Calculated properties

| compound | symmetry | theory | result |
|---|---|---|---|
| Ti-V compound TiV$_8$ | No. 139 | DFT (r2SCAN) | imaginary dielectric function ε$_2$ (interband only) at 3 eV 21; imaginary dielectric function ε$_2$ (interband only) at 5 eV 9.7 |
| La-Sc-In compound La$_3$ScIn$_{12}$ | No. 123 | DFT (r2SCAN) | imaginary dielectric function ε$_2$ (interband only) at 3 eV 8.2; imaginary dielectric function ε$_2$ (interband only) at 5 eV 7.8 |
| Ba-Pd-Ag compound Ba$_2$PdAg | No. 123 | DFT (r2SCAN) | imaginary dielectric function ε$_2$ (interband only) at 3 eV 11; imaginary dielectric function ε$_2$ (interband only) at 5 eV 4.9 |
| Mn-Co compound Mn$_3$Co$_2$ | No. 166 | DFT (r2SCAN) | imaginary dielectric function ε$_2$ (interband only) at 0.5 eV 62; imaginary dielectric function ε$_2$ (interband only) at 0.75 eV 32; imaginary dielectric function ε$_2$ (interband only) at 1 eV 28; imaginary dielectric function ε$_2$ (interband only) at 1.25 eV 30; imaginary dielectric function ε$_2$ (interband only) at 1.5 eV 29; imaginary dielectric function ε$_2$ (interband only) at 2 eV 26 |